When IrNbNi2(001) surface (Cmcm) is calculated with RPBE, the E_ads(H) from RPBE is -0.56 eV.
We ran DFT-r2SCAN on Al5Ir3(021) surface (C2/c) and found that its workfunction is 4.10 eV.